DFT results

rhombohedral KNbO3, substitutional strontium on the potassium site, 25% Sr substitution by PBEsol (remark: doubtful) -> net spin moment of the cell 0.000 μB, largest spin moment on one atom 0.000 μB
γ-Ni2SiO4, substitutional bismuth on the nickel site, 1-in-8 replacement by vdW-DF-C09 -> net spin moment of the cell 13 μB, largest spin moment on one atom 1.555 μB
Sr2SeS (space group P4/nmm), neutral strontium vacancy defect (next to 1 S and 5 Se), supercell of 32 atoms by PBE (remark: doubtful: the moment doesn't fit the electron count, so bands are partly filled on this k-mesh) -> net spin moment of the cell 1.526 μB, largest spin moment on one atom 0.386 μB
α-Si3N4 (space group P31c), neutral N vacancy (site 4 of 4), 28-atom cell by LDA -> net spin moment of the cell 1 μB, largest spin moment on one atom 0.260 μB
4H-GeC, neutral carbon vacancy defect (site 2 of 2), biaxially strained by -2% in the (0001) plane, cell of 32 atoms by PBEsol (remark: doubtful) -> net spin moment of the cell 0.438 μB, largest spin moment on one atom 0.064 μB
In5P4As (space group Cm), neutral P vacancy (site 2 of 4), 30-atom cell by HSEsol (remark: doubtful) -> net spin moment of the cell 0.000 μB, largest spin moment on one atom 0.000 μB
thortveitite-type Sc2Si2O7, substitutional tin on the scandium site, 1-in-10 replacement by RPBE -> net spin moment of the cell 1 μB, largest spin moment on one atom 0.377 μB
InAl3As4 (space group P-4m2), neutral Al vacancy (site 2 of 2), 32-atom cell by PBE (remark: doubtful) -> net spin moment of the cell 0.174 μB, largest spin moment on one atom 0.017 μB
WMoO6 (space group P4cc), Nb substituting for W, 1 in 4 by optB88-vdW (remark: doubtful: the moment doesn't fit the electron count, so bands are partly filled on this k-mesh) -> net spin moment of the cell 0.513 μB, largest spin moment on one atom 0.071 μB
BaMgF2Cl2 (space group Cm), substitutional selenium on the chlorine site (site 2 of 4), 1-in-8 replacement by WC -> net spin moment of the cell 1 μB, largest spin moment on one atom 0.435 μB
Al4TeSe2S (space group P3m1), substitutional bismuth on the selenium site (site 2 of 2), 1-in-8 replacement by PBE+D3(BJ) (remark: doubtful: the moment doesn't fit the electron count, so bands are partly filled on this k-mesh) -> net spin moment of the cell 0.542 μB, largest spin moment on one atom 0.121 μB
nitratine (NaNO3), substitutional germanium on the nitrogen site, 1-in-6 replacement by r2SCAN -> net spin moment of the cell 1 μB, largest spin moment on one atom 0.216 μB
Ga2Al3As3Sb2 (space group P1), neutral aluminum-on-antimony antisite defect (next to 3 Al and 1 Ga), supercell of 30 atoms by r2SCAN0 (remark: doubtful) -> net spin moment of the cell 0.000 μB
W2MoS4Se2, substitutional iron on the tungsten site (next to 6 S) in a sheet, 16.7% Fe substitution by AM05 -> net spin moment of the cell 1.937 μB, largest spin moment on one atom 1.195 μB
GaP, neutral phosphorus vacancy defect, supercell of 32 atoms by r2SCAN+D3(BJ) -> net spin moment of the cell 0.998 μB, largest spin moment on one atom 0.065 μB
TaNbO5 (space group Pmm2), substitutional hafnium on the tantalum site (5-fold site), 1-in-4 replacement by PBEsol (remark: doubtful) -> net spin moment of the cell 0.013 μB, largest spin moment on one atom 0.001 μB
InAlN2 (space group P3m1), neutral aluminum vacancy defect (site 1 of 3), supercell of 36 atoms by PBEsol (remark: doubtful: the moment doesn't fit the electron count, so bands are partly filled on this k-mesh) -> net spin moment of the cell 2.411 μB, largest spin moment on one atom 0.202 μB
BeZn2S3 (space group P3m1), substitutional indium on the zinc site (site 2 of 2), 12.5% In substitution by LDA (remark: doubtful: the moment doesn't fit the electron count, so bands are partly filled on this k-mesh) -> net spin moment of the cell 0.554 μB, largest spin moment on one atom 0.100 μB
MoVS4 (space group P-6m2), neutral sulfur vacancy defect (next to 3 Mo), supercell of 24 atoms by HSEsol -> net spin moment of the cell 3.964 μB, largest spin moment on one atom 0.968 μB
BiTeI (space group P63mc), substitutional selenium on the iodine site, 1-in-8 replacement by PBE+D3 (remark: doubtful: the moment doesn't fit the electron count, so bands are partly filled on this k-mesh) -> net spin moment of the cell 0.889 μB, largest spin moment on one atom 0.288 μB
GeSi7 (space group P-43m), neutral Ge vacancy, 32-atom cell by PBEsol (remark: doubtful: the moment doesn't fit the electron count, so bands are partly filled on this k-mesh) -> net spin moment of the cell 0.666 μB, largest spin moment on one atom 0.037 μB
MgZnGeO4 (space group Imma), substitutional copper on the zinc site, 1-in-4 replacement by revPBE+D3(BJ) -> net spin moment of the cell 1 μB, largest spin moment on one atom 0.750 μB
Ge3Si3N8 (space group R3), neutral N vacancy (next to 2 Ge and 1 Si), 28-atom cell by LDA (remark: doubtful) -> net spin moment of the cell 0.405 μB, largest spin moment on one atom 0.052 μB
4H-SiC, neutral carbon vacancy defect (site 1 of 2), supercell of 72 atoms by PBEsol (remark: doubtful) -> net spin moment of the cell 2 μB